gas-phase dissociative electron attachment e⁻ + BH2Et → BHEt + H⁻ / CCSD(T)//ωB97X-D3(BJ) (remark: not checked against measurements) / 0 K thermochemical threshold energy: 3.71 eV
polar orthorhombic (Pca21) ZrO2 with Ce on 6.25% of the cation sites, (111) film at 0% biaxial strain, one quasi-random Zr30Ce2O64 cell, uniform polarization reversal with the polar and spacer layers swapping roles / HSE06 on r²SCAN+rVV10 geometries / theoretical band gap Eg (at the transition state): 4.14 eV